DFT results

BCo (space group Pnma) (+3% biaxial strain in the (010) plane) was studied in HSE06 hybrid DFT, where its energy difference ΔE with respect to the unstrained lattice equals 22.14 meV atom⁻¹ and its average of the two in-plane principal stresses (tension taken as positive) equals 15.21 GPa. NbAu5 (space group Cmmm) (-2.4% uniaxial strain along [001]) was studied in r2SCAN meta-GGA, where its average volume per atom equals 18 Å3/atom.